Calculated properties

With r²SCAN+U+rVV10, we obtain for Mg2MnSnO6 in R3 a net magnetic moment μ of 0.30 μ_B/atom. Calculations on ScTa3 in P4/mmm with DFT (r2SCAN) (remark: the magnetic order is undecided) yield a net magnetic moment μ of 0.03 μ_B/atom. With r²SCAN+rVV10, we obtain for La2BiS5 in P-1 a D_calc of 5.39 g/cm³, a ΔE vs. competing phases of 86 meV per atom and an atomization energy per atom of 4.97 eV atom⁻¹. Calculations on SbB2CO6 in P1 with r²SCAN+rVV10 yield a D_calc of 3.41 g/cm³, a ΔE vs. competing phases of 70 meV per atom, an atomization energy per atom of 5.93 eV atom⁻¹ and a total DOS at the Fermi energy of 0.04 per eV per atom. Calculations on Cu3V2O8 in P21/c with a study of an altermagnet's splitting in HSE06 (with r²SCAN+U's k-mesh correction) (remark: from a coarse k-mesh) yield an average altermagnetic spin splitting (HSE06) of 0.032 eV. With r²SCAN+DMFT at 600 K with a fixed double counting, paramagnetic, we obtain for Nb4VN5 in P63/mmc (double counting: fixed, bands: r2scan, kelvin: 600) a DMFT bandgap E_g in the PM phase of 0.0 eV. With DFT (r2SCAN), we obtain for Sr2N2S in P42/mmc a shear modulus of elasticity of 36 GPa and a Young's modulus (Y) of 90 GPa. Calculations on the (331) surface of ScPtAs in F-43m with DFT (r2SCAN) yield a specific surface energy of 1.54 J/m2. With DFT (r2SCAN), we obtain for Y2MgRuO6 in P21/m a D_calc of 5.48 g/cm³ and an atomization energy per atom of 6.20 eV atom⁻¹. With r²SCAN+rVV10, we obtain for Mn3As2 in C2/m a V/N of 18.3 Å³ per atom. Calculations on Sr3MgGeP4 in Pnna with DFT (r2SCAN) yield a V/N of 26.6 Å³ per atom. Calculations on Ga3O4 in P21/c with DFT (r2SCAN) yield a V/N of 14.4 Å³ per atom.